Computed values

PbCdSSe (R3m), (11-20) face, film 8.1 angstroms in thickness / r²SCAN / nearest-neighbor distance averaged over all atoms: 2.677 Å / film thickness measured between the outermost atomic centers: 7.507 Å / shortest interatomic distance: 2.627 Å
Mg2SnSiN4 (I-4), (100) surface, 9.5 Å film / GGA-PBE / nearest-neighbor distance averaged over all atoms: 1.874 Å / film thickness measured between the outermost atomic centers: 8.730 Å / shortest interatomic distance: 1.724 Å
ZrTiGe2 (P-6m2), (11-20) surface, 5.9 Å film / GGA-PBE / nearest-neighbor distance averaged over all atoms: 2.573 Å / film thickness measured between the outermost atomic centers: 4.529 Å / shortest interatomic distance: 2.492 Å
orthorhombic Mo2C, (0 0 1) face, film 7.8 angstroms in thickness / GGA-PBEsol / nearest-neighbor distance averaged over all atoms: 2.059 Å / film thickness measured between the outermost atomic centers: 6.321 Å / shortest interatomic distance: 2.030 Å
Cu3In2AlO6 (C2/m), (1 0 0) face, film 5.1 angstroms in thickness / GGA-PBEsol / nearest-neighbor distance averaged over all atoms: 1.897 Å / film thickness measured between the outermost atomic centers: 3.406 Å / shortest interatomic distance: 1.817 Å
YAuGe (P6_3mc), (11-20) face, film 8.9 angstroms in thickness / GGA-PBE / nearest-neighbor distance averaged over all atoms: 2.689 Å / film thickness measured between the outermost atomic centers: 7.098 Å / shortest interatomic distance: 2.606 Å
ordered In0.8Al0.2N (C2/m), (1 1 0) face, film 12.1 angstroms in thickness / GGA-PBEsol / nearest-neighbor distance averaged over all atoms: 2.122 Å / film thickness measured between the outermost atomic centers: 11.37 Å / shortest interatomic distance: 1.895 Å
HfTa2C3 (Immm), (0 1 0) face, film 9.0 angstroms in thickness / GGA-PBEsol / nearest-neighbor distance averaged over all atoms: 2.160 Å / film thickness measured between the outermost atomic centers: 6.798 Å / shortest interatomic distance: 2.057 Å
FeSe (P4/nmm), sheet, 2 layers / rev-vdW-DF2 (remark: doubtful) / nearest-neighbor distance averaged over all atoms: 2.299 Å / thickness d from the bottommost to the topmost atom: 8.315 Å / average spacing between adjacent layers: 5.503 Å
zinc-blende InP (F-43m), (1 1 0) face, film 8.4 angstroms in thickness / GGA-PBE / nearest-neighbor distance averaged over all atoms: 2.554 Å / film thickness measured between the outermost atomic centers: 6.803 Å / shortest interatomic distance: 2.544 Å
bcc Mo, (1 1 1) face, film 8.1 angstroms in thickness / GGA-PBEsol / nearest-neighbor distance averaged over all atoms: 2.557 Å / film thickness measured between the outermost atomic centers: 6.693 Å / shortest interatomic distance: 2.442 Å
InTe (P6_3/mmc), 2D sheet, 2-layer / r²SCAN+D3(BJ) / nearest-neighbor distance averaged over all atoms: 2.815 Å / thickness d from the bottommost to the topmost atom: 14.52 Å / average spacing between adjacent layers: 8.977 Å
W2CoNi (Pmmm), (110) surface, 4.3 Å film / GGA-PBEsol / nearest-neighbor distance averaged over all atoms: 2.473 Å / film thickness measured between the outermost atomic centers: 2.685 Å / shortest interatomic distance: 2.456 Å
MnCoNi2 (Pmmm), (1 1 0) face, film 4.1 angstroms in thickness / GGA-PBEsol (remark: not the ground state) / nearest-neighbor distance averaged over all atoms: 2.375 Å / film thickness measured between the outermost atomic centers: 2.358 Å / shortest interatomic distance: 2.349 Å
θ-TaN, (11-20) face, film 7.4 angstroms in thickness / GGA-PBE / nearest-neighbor distance averaged over all atoms: 2.152 Å / film thickness measured between the outermost atomic centers: 5.719 Å / shortest interatomic distance: 2.064 Å
Be2YTaSi2 (P-3m1), (11-20) face, film 7.4 angstroms in thickness / GGA-PBEsol / nearest-neighbor distance averaged over all atoms: 2.349 Å / film thickness measured between the outermost atomic centers: 5.870 Å / shortest interatomic distance: 2.146 Å